| formula | space group | case | expt. | theory | remark | formation enthalpy [eV per atom] |
|---|---|---|---|---|---|---|
| monoclinic strontium carbonate | P21/m | - | SrCO3 (Pnma): formation enthalpy = -1218.4 kJ/mol (298 K) | GGA-PBEsol | - | -2.37 |
| Ga6Te4SeS | Cm | - | - | HSE06+D3(BJ) | doubtful: it includes the strain energy of another functional's geometry | -0.48 |
| tetragonal BaCaSb | P4/nmm | - | - | GGA-PBEsol | - | -0.88 |
| tetragonal Ge4HfSb4Sc3 | I4mm | - | - | r²SCAN | - | -0.54 |
| TlCuSe | P4/nmm | - | formation enthalpy = -81.37 kJ/mol, or -0.2811 eV/atom (298 K, EMF) | rev-vdW-DF2 | - | -0.21 |
| tetragonal CaNi4Si2 | P42/mnm | - | - | MACE-MPA-0 (machine-learned potential) | - | -0.53 |
| MgZrPtPd | F-43m | - | - | r²SCAN | - | -0.90 |
| monoclinic AgAlLa4Zn2 | C2/m | - | - | OFR2 | doubtful: it includes the strain energy of another functional's geometry | -0.30 |
| tetragonal Co5Mn3Ni2 | P4/mmm | - | - | r²SCAN | not the ground state; doubtful: it includes the strain energy of another functional's geometry | 0.09 |
| monoclinic Pb4S4Se3Sn4Te | Cm | - | - | r²SCAN | - | -0.51 |
| Mg2InSbO6 | R3 | - | - | PBEsol+D3(BJ) | doubtful: it includes the strain energy of another functional's geometry | -2.20 |
| tetragonal Al5Cu4Ni | P4/mmm | - | - | LDA | doubtful: it includes the strain energy of another functional's geometry | -0.30 |
| monoclinic AsBrS | P21/m | atomically thin sheet, layer count 1 | - | r2SCAN+D3(BJ)-ATM | - | -0.36 |
| tetragonal Ge2Pt7Zr | I4/mmm | - | - | MACE-MPA-0 (machine-learned potential) | - | -0.69 |
| orthorhombic CaMgS2 | Cmcm | - | - | rSCAN | doubtful: it includes the strain energy of another functional's geometry | -1.97 |
| tetragonal Mo3Ta2 | P4/mmm | - | - | GGA-PBEsol | - | -0.17 |